HfTe (space group No. 187), (11-20)-oriented surface, 11.1 Å slab by DFT-PBEsol → γ_surf 1.27 J/m2
CoFe (space group No. 221), (110)-oriented surface, 9.9 Å slab by hybrid DFT (HSE06) (remark: doubtful: it includes the strain energy of another functional's geometry) → γ_surf 2.68 J/m2
Ga5Hf2 (space group No. 127), (100)-oriented surface, 14.0 Å slab by DFT (r2SCAN) (remark: doubtful: it includes the strain energy of another functional's geometry) → γ_surf 1.56 J/m2
BaCa2Ga2Zn2 (space group No. 166), (11-20)-oriented surface, 4.5 Å slab by hybrid DFT (HSE06) (remark: doubtful: it includes the strain energy of another functional's geometry) → γ_surf 0.63 J/m2